PbSnSeTe (P2$_1$/m, no. 11), -2.4% biaxial strain in the (100) plane; LDA; avg. in-plane stress (+ = tension) -2.771 GPa
Ba2ZrTiO6 (Pmm2), -3% biaxial strain in the (001) plane; PBEsol; avg. in-plane stress (+ = tension) -9.683 GPa